1. gaseous CoCp(NCMe)⁺, quartet, rearranged, cation of: (acetonitrile)(cyclopentadienyl)cobalt: r²SCAN-D4//ωB97X-D3(BJ) (remark: the doublet is spin-contaminated, so the true gap may differ much) electronic energy of the doublet relative to the quartet 0.23 eV
2. gaseous Cr(CO)4(NCMe)⁺, quartet, cation of: (acetonitrile)tetracarbonylchromium: ωB97M-V//ωB97X-D3(BJ) (remark: a ground state's spin is unsure) electronic energy of the doublet relative to the quartet 0.16 eV
3. gaseous NiF(iPr-amd)⁺, quartet, cation of: (N,N'-diisopropylacetamidinato)fluoronickel: B2GP-PLYP-D3(BJ)//ωB97X-D3(BJ) (remark: the doublet is spin-contaminated, so the true gap may differ much; a ground state's spin is unsure) electronic energy of the doublet relative to the quartet 0.08 eV
4. gaseous CoCp(PMe3)⁺, quartet, cation of: (cyclopentadienyl)(trimethylphosphine)cobalt: ωB97M-V//ωB97X-D3(BJ) (remark: the doublet is spin-contaminated, so the true gap may differ much) electronic energy of the doublet relative to the quartet 0.48 eV